At the r2SCAN+rVV10 level, a C atom (bonded to H and 2 C, and to Ru of the surface; one of 4 alike) of intact adsorbed CpH on bare RuAl(110) (coverage 1.00 per nm²) shows a C–H bond length of 1.08 Å, a shortest C–C bond of 1.43 Å, a largest bonded C–C distance of 1.52 Å, an adsorbate–surface C–Ru bond length of 2.19 Å and a height z (z = 0 at the top heavy atom of the adsorbate-free surface) of 2.3 Å.

According to r2SCAN+rVV10, a C atom (in a molecule with no bond to the surface; bonded to 3 H and Si; one of 3 alike) of intact adsorbed SiMe3(OMe) on SiO₂ (amorphous, 4.1 surface OH per nm²) (coverage 0.69 per nm²) (remark: one small patch, and a learned potential made the glass; the surface is metastable, as it has a lower form) has a C–H bond length of 1.09 Å, a C–Si bond length of 1.86 Å and a height z (z = 0 at the top heavy atom of the adsorbate-free surface) of 1.3 Å.